Computed values

the short-circuited Rh/o-Hf0.5Zr0.5O2/Rh heterostructure (polar Pca2_1 phase, all layers (111)-oriented) (6 cation planes thick, ordered alloy, fcc Rh strained to fit the film, abrupt single-domain model, polarization counted from cubic fluorite, with 1/2 O added and 1/2 H added for each outermost cation at its top interface, polarized toward the top interface, at the interface that the polarization points away from) was studied in r²SCAN+rVV10 (remark: not checked against measurements), where its density of atomic contacts across the interface between film-side O and electrode-side Rh equals 11.0 per nm², its smallest interatomic separation between film-side O and electrode-side Rh equals 1.97 Å, its avg. contact length, film O to electrode Rh equals 2.18 Å, its density of atomic contacts across the interface between film-side Zr and electrode-side Rh equals 17.7 per nm², its smallest interatomic separation between film-side Zr and electrode-side Rh equals 2.94 Å and its avg. contact length, film Zr to electrode Rh equals 3.46 Å.